Calculated properties

- GdAuOSe in Cmme: r²SCAN DOS effective mass md* of the conduction band 1.4 mₑ, CB effective density of states at 300 K 4.3e+19 per cm³, energy distance to the next-lowest conduction band with the same spin orientation 0.71 eV, hole effective mass mh* 0.39 mₑ, hole DOS mass mdh 1.4 mₑ, Nv at 300 K 4.3e+19 per cm³
- Cs2TlInCl6 in Fm-3m: r2SCAN+rVV10 DOS effective mass md* of the conduction band 0.97 mₑ, CB effective density of states at 300 K 2.4e+19 per cm³, E_CB2 − E_CB1 2.69 eV, hole effective mass mh* 0.72 mₑ, hole DOS mass mdh 2.4 mₑ, Nv at 300 K 9.2e+19 per cm³